Computed values

non-crystalline In-Ga oxide of metal composition In:Ga = 2:1, Ga atom (bonded to 5 O; 3.27 Å from the defect) at interstitial H (charge +1; as a hydroxyl; nearest metals In at 2.6 Å, In at 2.8 Å, In at 2.8 Å, Ga at 3.3 Å and In at 3.6 Å) by r2SCAN (remark: such values missed their lab check; a learned potential made the glass) -> C_Q (e²qQ/h) of ⁷¹Ga 21.3 MHz, asymmetry parameter of the nuclear quadrupole interaction 0.26
amorphous Ga-Zn oxide (Ga:Zn = 5:1), Ga atom (bonded to 5 O; 3.69 Å from the defect) at an O vacancy (charge +2; the missing O was bonded to 3 Ga; nearest metals Ga at 1.9 Å, Ga at 2.2 Å, Ga at 2.3 Å, Ga at 3.0 Å and Ga at 3.5 Å) by LAK on r²SCAN geometries (remark: such values missed their lab check; a learned potential made the glass) -> C_Q (e²qQ/h) of ⁷¹Ga -17.1 MHz
amorphous In-Ga-Zn oxide (In:Ga:Zn = 3:2:1), Ga atom (bonded to 4 O; 2.65 Å from the defect) at an O vacancy holding one H (charge -1; as H on metal; the missing O was bonded to 1 In, 2 Ga and 1 Zn; nearest metals Ga at 1.8 Å, Ga at 2.2 Å, In at 2.5 Å, Ga at 3.0 Å and Zn at 3.2 Å) by HSE06 on r²SCAN geometries (remark: such values missed their lab check; a learned potential made the glass; it may ionize in a larger cell; metals trap two of the electrons, and in HSE06 such forms are almost never as stable as charge +1; includes a lasting rearrangement of the glass) -> C_Q (e²qQ/h) of ⁷¹Ga 8.9 MHz
non-crystalline In-Ga oxide of metal composition In:Ga = 1:1, Ga atom (bonded to 5 O; 3.75 Å from the defect) at an O vacancy with one H 4.3 Å away (charge -1; as H on metal; the missing O was bonded to 1 In and 2 Ga; the metals nearest to the vacant site are Ga at 1.6 Å, Ga at 1.7 Å, In at 1.8 Å, Ga at 2.7 Å and Ga at 4.2 Å) by r2SCAN (remark: such values missed their lab check; a learned potential made the glass; metals trap two of the electrons, and in HSE06 such forms are almost never as stable as charge +1) -> C_Q (e²qQ/h) of ⁷¹Ga 13.2 MHz, asymmetry parameter of the nuclear quadrupole interaction 0.67
non-crystalline Ga-Zn oxide of metal composition Ga:Zn = 2:1, Ga atom (bonded to 4 O; 3.60 Å from the defect) at an O vacancy holding one H (charge +1; as H on metal; the missing O was bonded to 3 Ga; nearest metals Ga at 1.6 Å, Ga at 2.2 Å, Ga at 2.7 Å, Zn at 3.2 Å and Ga at 3.5 Å) by r2SCAN (remark: such values missed their lab check; a learned potential made the glass) -> C_Q (e²qQ/h) of ⁷¹Ga 17.1 MHz, asymmetry parameter of the nuclear quadrupole interaction 0.47
non-crystalline In-Ga oxide of metal composition In:Ga = 1:2, Ga atom (bonded to 5 O at 1.89 to 2.12 Å), defect-free, quenched sample 5 by HSE06 on r²SCAN geometries (remark: such values missed their lab check; a learned potential made the glass) -> C_Q (e²qQ/h) of ⁷¹Ga -22.7 MHz
non-crystalline In-Ga oxide of metal composition In:Ga = 1:5, Ga atom (bonded to 5 O; 2.98 Å from the defect) at an O vacancy (charge +2; the missing O was bonded to 3 Ga; nearest metals Ga at 2.0 Å, Ga at 2.0 Å, Ga at 2.3 Å, Ga at 2.8 Å and Ga at 3.0 Å) by r2SCAN (remark: such values missed their lab check; a learned potential made the glass) -> C_Q (e²qQ/h) of ⁷¹Ga -13.0 MHz, asymmetry parameter of the nuclear quadrupole interaction 0.43
low-density amorphous InGaZnO₄ (5.24 g/cm³), Ga atom (bonded to 4 O; 3.56 Å from the defect) at interstitial H (charge +1; as a hydroxyl; nearest metals Ga at 2.4 Å, Ga at 2.6 Å, In at 2.8 Å, In at 3.1 Å and Zn at 3.3 Å) by r2SCAN (remark: such values missed their lab check; a learned potential made the glass; includes a lasting rearrangement of the glass) -> C_Q (e²qQ/h) of ⁷¹Ga -6.5 MHz, asymmetry parameter of the nuclear quadrupole interaction 0.73
amorphous mixed oxide of indium, gallium and zinc in the atomic proportions 1:4:1, Ga atom (bonded to 5 O; 2.85 Å from the defect) at interstitial H (charge -1; as H on metal; nearest metals Ga at 1.6 Å, Zn at 1.8 Å, Ga at 2.8 Å, Ga at 2.9 Å and In at 3.1 Å) by HSE06 on r²SCAN geometries (remark: such values missed their lab check; a learned potential made the glass; usually not the lowest form at this charge; includes a lasting rearrangement of the glass) -> C_Q (e²qQ/h) of ⁷¹Ga 25.0 MHz
non-crystalline Ga-Zn oxide of metal composition Ga:Zn = 1:5, Ga atom (bonded to 4 O; 3.32 Å from the defect) at an O vacancy holding two H (charge +2; as one H on metal and a hydroxyl; the missing O was bonded to 2 Ga and 1 Zn; nearest metals Ga at 1.7 Å, Zn at 2.0 Å, Ga at 2.9 Å, Zn at 3.0 Å and Ga at 3.3 Å) by LAK on r²SCAN geometries (remark: such values missed their lab check; a learned potential made the glass) -> C_Q (e²qQ/h) of ⁷¹Ga -22.8 MHz
non-crystalline Ga-Zn oxide of metal composition Ga:Zn = 1:2, Ga atom (with a share of the trapped electrons; neighbours O at 1.90, 1.93 and 1.98 Å; nearest metal Zn at 2.46 Å; 1.5 Å from the defect) at an O vacancy (charge 0; the missing O was bonded to 1 Ga and 2 Zn; nearest metals Ga at 1.5 Å, Zn at 1.5 Å, Zn at 1.9 Å, Ga at 3.0 Å and Zn at 3.3 Å) by HSE06 on r²SCAN geometries (remark: such values missed their lab check; a learned potential made the glass) -> C_Q (e²qQ/h) of ⁷¹Ga -26.1 MHz, asymmetry parameter of the nuclear quadrupole interaction 0.70
non-crystalline Ga-Zn oxide of metal composition Ga:Zn = 1:1, Ga atom (bonded to 4 O; 3.53 Å from the defect) at an O vacancy with one H 2.2 Å away (charge -1; as H on metal; the missing O was bonded to 1 Ga and 3 Zn; the metals nearest to the vacant site are Zn at 1.5 Å, Zn at 1.9 Å, Zn at 2.1 Å, Ga at 2.3 Å and Ga at 3.4 Å) by LAK on r²SCAN geometries (remark: such values missed their lab check; a learned potential made the glass; the structure isn't a minimum in HSE06; metals trap two of the electrons) -> C_Q (e²qQ/h) of ⁷¹Ga 10.6 MHz
amorphous In-Ga-Zn oxide (In:Ga:Zn = 1:2:1), Ga atom (bonded to 4 O; 2.85 Å from the defect) at an O vacancy (charge +2; the missing O was bonded to 1 In, 1 Ga and 1 Zn; nearest metals Zn at 2.5 Å, In at 2.8 Å, Ga at 2.9 Å, Ga at 3.2 Å and Zn at 3.3 Å) by HSE06 on r²SCAN geometries (remark: such values missed their lab check; a learned potential made the glass) -> C_Q (e²qQ/h) of ⁷¹Ga 23.0 MHz
amorphous mixed oxide of indium, gallium and zinc in the atomic proportions 2:1:1, Ga atom (bonded to 5 O at 1.88 to 2.10 Å) (the lower in coupling of 2 such), defect-free, quenched sample 8 by HSE06 on r²SCAN geometries (remark: such values missed their lab check; a learned potential made the glass) -> C_Q (e²qQ/h) of ⁷¹Ga -19.4 MHz
Ga₂O₃ in the amorphous state, Ga atom (bonded to 4 O at 1.82 to 1.86 Å) (the higher in coupling of 2 such), defect-free, quenched sample 8 by HSE06 on r²SCAN geometries (remark: such values missed their lab check; a learned potential made the glass) -> C_Q (e²qQ/h) of ⁷¹Ga -11.9 MHz
amorphous mixed oxide of indium, gallium and zinc in the atomic proportions 2:2:1, Ga atom (bonded to 4 O; 3.81 Å from the defect) at interstitial H (charge +1; as a hydroxyl; nearest metals In at 2.7 Å, Zn at 2.9 Å, In at 3.0 Å, Zn at 3.0 Å and In at 3.0 Å) by r2SCAN (remark: such values missed their lab check; a learned potential made the glass; includes a lasting rearrangement of the glass; the sign means little, as η is near 1) -> C_Q (e²qQ/h) of ⁷¹Ga 15.9 MHz, asymmetry parameter of the nuclear quadrupole interaction 0.90
amorphous In-Ga-Zn oxide (In:Ga:Zn = 1:3:6), Ga atom (bonded to 4 O; to 5 O without the defect; 3.36 Å from the defect) at interstitial H (charge -1; as a hydroxyl; nearest metals Zn at 2.5 Å, Zn at 2.6 Å, In at 2.7 Å, In at 2.8 Å and In at 3.1 Å) by r2SCAN (remark: such values missed their lab check; a learned potential made the glass; metals trap two of the electrons, and in HSE06 such forms are almost never as stable as charge +1) -> C_Q (e²qQ/h) of ⁷¹Ga -15.0 MHz, asymmetry parameter of the nuclear quadrupole interaction 0.83
amorphous mixed oxide of indium, gallium and zinc in the atomic proportions 1:1:2, Ga atom (bonded to 4 O; 2.71 Å from the defect) at an O vacancy holding two H (charge +2; as one H on metal and a hydroxyl; the missing O was bonded to 2 In and 2 Zn; nearest metals Zn at 1.9 Å, In at 2.2 Å, In at 2.5 Å, Zn at 2.6 Å and Ga at 3.3 Å) by HSE06 on r²SCAN geometries (remark: such values missed their lab check; a learned potential made the glass; the sign means little, as η is near 1) -> C_Q (e²qQ/h) of ⁷¹Ga 15.2 MHz
amorphous In-Ga-Zn oxide (In:Ga:Zn = 4:1:1), Ga atom (bonded to 4 O; 3.93 Å from the defect) at an O vacancy (charge +2; the missing O was bonded to 4 In; nearest metals In at 2.2 Å, In at 2.4 Å, In at 2.5 Å, In at 2.7 Å and In at 3.6 Å) by HSE06 on r²SCAN geometries (remark: such values missed their lab check; a learned potential made the glass; the sign means little, as η is near 1) -> C_Q (e²qQ/h) of ⁷¹Ga -8.6 MHz
amorphous mixed oxide of indium, gallium and zinc in the atomic proportions 3:1:2, Ga atom (bonded to 4 O; 3.43 Å from the defect) at an O vacancy holding one H (charge -1; as H on metal; the missing O was bonded to 1 In and 2 Zn; nearest metals Zn at 1.8 Å, Zn at 2.0 Å, In at 2.1 Å, In at 3.3 Å and Ga at 3.4 Å) by HSE06 on r²SCAN geometries (remark: such values missed their lab check; a learned potential made the glass; it may ionize in a larger cell; metals trap two of the electrons, and in HSE06 such forms are almost never as stable as charge +1) -> C_Q (e²qQ/h) of ⁷¹Ga 22.8 MHz
amorphous In-Ga-Zn oxide (In:Ga:Zn = 2:1:2), Ga atom (bonded to 4 O at 1.83 to 1.90 Å), defect-free, quenched sample 6 by HSE06 on r²SCAN geometries (remark: such values missed their lab check; a learned potential made the glass) -> C_Q (e²qQ/h) of ⁷¹Ga 18.4 MHz